Calculated properties

gas-phase dissociative electron attachment e⁻ + aniline → C6H6N⁻ (SMILES [NH]c1ccccc1) + H | B2GP-PLYP-D3(BJ)//ωB97X-D3(BJ) (remark: not checked against measurements) | thermochemical threshold energy at 0 K: 2.26 eV
gas-phase dissociative electron attachment e⁻ + InMe3(CO) → InMe2(CO) + CH3⁻ | r2SCAN-D4//ωB97X-D3(BJ) (remark: not checked against measurements) | thermochemical threshold energy at 0 K: 2.58 eV
the gas-phase dissociative electron attachment e⁻ + IrH(PF3)4 → Ir(PF3)4 + H⁻ | PBE0-D3(BJ)//ωB97X-D3(BJ) (remark: not checked against measurements) | thermochemical threshold energy at 0 K: 2.89 eV
gas-phase EI fragmentation pathway IrOBr<sub>2</sub> + e⁻ → IrOBr + Br⁺ + 2e⁻ | PBE0-D3(BJ)//ωB97X-D3(BJ) (remark: not checked against measurements; includes a large, rough spin-orbit shift) | thermochemical threshold energy at 0 K: 14.55 eV
gas-phase ion-pair formation e⁻ + RhMe(CO)3 → Rh(CO)3⁺ + CH3⁻ + e⁻ | PBE0-D3(BJ)//ωB97X-D3(BJ) (remark: not checked against measurements) | thermochemical threshold energy at 0 K: 9.90 eV
gas-phase dissociative electron attachment e⁻ + Sb(OMe)3 → Sb(OMe)2 + OCH3⁻ | ωB97M-V//ωB97X-D3(BJ) (remark: not checked against measurements) | thermochemical threshold energy at 0 K: 1.72 eV
dissociative electron attachment to gas-phase GaH<sub>2</sub>(NH<sub>2</sub>) forming NH<sub>2</sub>⁻ and GaH<sub>2</sub> | ωB97M-V//ωB97X-D3(BJ) (remark: not checked against measurements) | thermochemical threshold energy at 0 K: 3.29 eV
the gas-phase dissociative ionization e⁻ + toluene → Ph + CH3⁺ + 2 e⁻ | ωB97M-V//ωB97X-D3(BJ) | thermochemical threshold energy at 0 K: 14.16 eV
gas-phase dissociative ionization e⁻ + AlCl3(NCMe) → AlCl3 + MeCN⁺ + 2 e⁻, NCMe: acetonitrile | PBE0-D3(BJ)//ωB97X-D3(BJ) (remark: not checked against measurements) | thermochemical threshold energy at 0 K: 13.04 eV
gas-phase dissociative ionization e⁻ + NbMe4 → NbMe3⁺ + CH3 + 2 e⁻ | CCSD(T)//ωB97X-D3(BJ) (remark: not checked against measurements) | thermochemical threshold energy at 0 K: 9.32 eV
the gas-phase dissociative electron attachment e⁻ + SiH(NEt2) → SiH⁻ + NEt2 | PBE0-D3(BJ)//ωB97X-D3(BJ) (remark: not checked against measurements) | thermochemical threshold energy at 0 K: 2.54 eV
gas-phase dissociative electron attachment e⁻ + InMe2(OH) → InMe2 + OH⁻ | PBE0-D3(BJ)//ωB97X-D3(BJ) (remark: not checked against measurements) | thermochemical threshold energy at 0 K: 2.25 eV
the gas-phase dissociative ionization e⁻ + TaO2I → TaO2⁺ + I + 2 e⁻ | r2SCAN-D4//ωB97X-D3(BJ) (remark: not checked against measurements) | thermochemical threshold energy at 0 K: 11.93 eV
gas-phase ion-pair formation e⁻ + Mo(MeCp)(CO)(NO) → Mo(MeCp)(CO)⁺ + NO⁻ + e⁻ | B2GP-PLYP-D3(BJ)//ωB97X-D3(BJ) (remark: not checked against measurements) | thermochemical threshold energy at 0 K: 10.20 eV
gas-phase DEA reaction CrO<sub>2</sub>Cl<sub>2</sub> + e⁻ → CrOCl<sub>2</sub> + O⁻ | r2SCAN-D4//ωB97X-D3(BJ) (remark: not checked against measurements; the double hybrid and the other functionals disagree) | thermochemical threshold energy at 0 K: 3.19 eV
gas-phase dissociative ionization e⁻ + SbMe2(SMe) → SbMe(SMe)⁺ + CH3 + 2 e⁻ | CCSD(T)//ωB97X-D3(BJ) (remark: not checked against measurements) | thermochemical threshold energy at 0 K: 9.40 eV
the gas-phase dissociative ionization e⁻ + Te(CF3) → Te + CF3⁺ + 2 e⁻ | CCSD(T)//ωB97X-D3(BJ) (remark: not checked against measurements) | thermochemical threshold energy at 0 K: 11.14 eV
dissociative electron capture by gaseous TaO<sub>2</sub>(OH) to give TaO(OH)⁻ and atomic oxygen | CCSD(T)//ωB97X-D3(BJ) (remark: not checked against measurements) | thermochemical threshold energy at 0 K: 5.39 eV
gas-phase dissociative ionization e⁻ + Nb(OMe)3 → Nb(OMe)2 + OCH3⁺ (rearranged) + 2 e⁻ | PBE0-D3(BJ)//ωB97X-D3(BJ) (remark: not checked against measurements) | thermochemical threshold energy at 0 K: 11.13 eV
gas-phase DEA reaction YBr<sub>2</sub> + e⁻ → YBr + Br⁻ | B2GP-PLYP-D3(BJ)//ωB97X-D3(BJ) (remark: not checked against measurements) | thermochemical threshold energy at 0 K: 1.14 eV
gas-phase DEA reaction NO<sub>3</sub> + e⁻ → NO<sub>2</sub> + O⁻, parent molecule: the neutral radical of the nitrato ligand | ωB97M-V//ωB97X-D3(BJ) (remark: not checked against measurements) | thermochemical threshold energy at 0 K: 0.59 eV
the gas-phase dissociative ionization e⁻ + BCl2(OSiH3) → BCl(OSiH3)⁺ + Cl + 2 e⁻ | B2GP-PLYP-D3(BJ)//ωB97X-D3(BJ) (remark: not checked against measurements) | thermochemical threshold energy at 0 K: 11.39 eV
the gas-phase dissociative electron attachment e⁻ + GeMe3(CF3) → GeMe3⁻ + CF3 | ωB97M-V//ωB97X-D3(BJ) (remark: not checked against measurements) | thermochemical threshold energy at 0 K: 2.39 eV
gas-phase dissociative electron attachment e⁻ + GeMeBr → GeBr + CH3⁻ | PBE0-D3(BJ)//ωB97X-D3(BJ) (remark: not checked against measurements) | thermochemical threshold energy at 0 K: 2.70 eV
ion-pair production in the gas phase (e + SeO<sub>2</sub>Cl → SeO<sub>2</sub>⁺ + Cl⁻ + e) | B2GP-PLYP-D3(BJ)//ωB97X-D3(BJ) (remark: not checked against measurements) | thermochemical threshold energy at 0 K: 8.75 eV
gas-phase ion-pair process e⁻ + Nb(OH)4 → Nb(OH)3⁺ + OH⁻ + e⁻ | ωB97M-V//ωB97X-D3(BJ) (remark: not checked against measurements) | thermochemical threshold energy at 0 K: 9.06 eV
gas-phase dissociative ionization e⁻ + SeHMe → SeH⁺ + CH3 + 2 e⁻ | PBE0-D3(BJ)//ωB97X-D3(BJ) (remark: not checked against measurements) | thermochemical threshold energy at 0 K: 12.42 eV
gas-phase dissociative ionization e⁻ + ZnEtCl → ZnEt⁺ + Cl + 2 e⁻ | ωB97M-V//ωB97X-D3(BJ) (remark: not checked against measurements) | thermochemical threshold energy at 0 K: 11.64 eV
DEA reaction of an isolated B(AsH<sub>3</sub>) molecule yielding B⁻ and neutral AsH<sub>3</sub> | PBE0-D3(BJ)//ωB97X-D3(BJ) (remark: not checked against measurements) | thermochemical threshold energy at 0 K: 0.00 eV
gas-phase dissociative electron attachment e⁻ + NHEt → C2H5⁻ + NH, parent molecule: ethylaminyl radical | B2GP-PLYP-D3(BJ)//ωB97X-D3(BJ) (remark: not checked against measurements) | thermochemical threshold energy at 0 K: 3.59 eV
dissociative electron ionisation of an isolated MnO<sub>3</sub>Cl molecule into MnO<sub>2</sub>Cl⁺, atomic oxygen and 2 outgoing electrons | B2GP-PLYP-D3(BJ)//ωB97X-D3(BJ) (remark: not checked against measurements; the double hybrid and the other functionals disagree) | thermochemical threshold energy at 0 K: 18.87 eV
gas-phase ion-pair formation e⁻ + Ru(CO)4(NCMe) → Ru(CO)3(NCMe)⁻ + CO⁺ + e⁻, NCMe: acetonitrile | r2SCAN-D4//ωB97X-D3(BJ) (remark: not checked against measurements) | thermochemical threshold energy at 0 K: 14.14 eV